First-principles data

## TiVAl₂ (I4/mmm, No. 139)
MVS results
mean density of states in a window of roughly ±0.2 eV centred on EF: 0.604 states/eV per atom
average band velocity magnitude at EF: 3.687 10⁵ m/s